Computed values

I2 adsorbate on Si-terminated RhSi(011) with the MnP structure (lattice axes b < a < c) by rev-vdW-DF2 (remark: this method missed its lab check on binding energies; some starts fell apart, so it may be short-lived) → Gibbs adsorption energy within the harmonic approximation at 200 °C and 10 Pa 0.00 eV, Gibbs adsorption energy within the harmonic approximation at 300 °C and 10 Pa 0.23 eV, Gibbs adsorption energy within the harmonic approximation at 400 °C and 10 Pa 0.46 eV
methylated amorphous SiO2 (a model of SiOCH), with 2.8 Si-CH3 and 1.4 OH per nm², dicarbonyl(methylcyclopentadienyl)(nitrosyl)molybdenum adsorbed, 1.45 nm² cell by HSE06-D3(BJ)//r2SCAN+rVV10 (remark: not checked against measurements; one patch of a glass that a learned potential made; the slab may have a lower form) → molecular adsorption energy (negative if bound) -0.92 eV
oxygen vacancy near the SiO2/Si(001) interface, 0.0 Å into the Si from interface 1, total charge 0, reaction: Si-Si + H2 → Si-H + H-Si by r2SCAN (remark: one path at one site in one model; the reactants have a lower arrangement; not checked against measurements) → initial-state energy, E_IS, with the lone neutral site and H2 in the gas phase as the energy zero 0.91 eV
an O vacancy with added H near the interface of orthorhombic Hf0.5Zr0.5O2(100) on amorphous SiO2, 0.7 Å into the orthorhombic Hf0.5Zr0.5O2 from interface 1 by HSE06 (remark: one site in one model; the passivant doesn't stay bonded at the defect; includes a wider rearrangement of the stack; its depth differs with its charge; not checked against measurements) → binding energy (positive if bound) relative to interstitial H 6.2 Å into the orthorhombic Hf0.5Zr0.5O2 (Fermi level at the VBM of orthorhombic Hf0.5Zr0.5O2) 1.11 eV, binding energy (positive if bound) relative to interstitial H 6.2 Å into the orthorhombic Hf0.5Zr0.5O2 (Fermi level at mid-gap of orthorhombic Hf0.5Zr0.5O2) 1.11 eV
Al3Hf in I4/mmm, Hf-on-Al antisite, Strukturbericht D022, Wyckoff position of multiplicity 4, point symmetry -4m2 by PBEsol + dilute-defect thermodynamics with r2SCAN vibrations (remark: not checked against measurements) → log10 of the equilibrium defect site fraction (per lattice site) at 400 °C, on-stoichiometry -11.9, log10 of the equilibrium defect concentration per lattice site at 400 °C with 0.2 at.% excess Al -22.0, log10 of the equilibrium defect concentration per lattice site at 400 °C with 0.2 at.% excess Hf -5.7
3C-silicon carbide in F-43m, B-on-C substitution next to a vacancy on the C sublattice, lowest-energy structure on the migration pathway by PBEsol (remark: not checked against measurements) → relaxation volume for q = +1, E_F at the VBM 3.8 Å3, relaxation volume in charge state +1 with the Fermi level at the conduction band minimum 3.2 Å3
tetragonal SnO2 (P42/mnm) doped with 5.7×10²⁰ cm⁻³ Ti (2.08% of the Sn sites), periodically doped with neutral impurities, r2SCAN cell parameters from before doping, excluding SOC by LAK on r2SCAN geometries (remark: not checked against measurements) → host-band free-carrier count per dopant 0.00
stack of α-In2Se3 (fourfold side down), α-In2Se3 (fourfold side up) and α-In2Se3 (fourfold side down) (bottom to top) in AbBcA CbAaC BcCaB stacking, stacking order: bottom → top, anions: uppercase by r2SCAN+rVV10 (remark: not checked against measurements) → van der Waals gap between the facing atomic planes of layers 1 and 2 from the bottom 3.064 Å, van der Waals gap between the facing atomic planes of layers 2 and 3 from the bottom 3.129 Å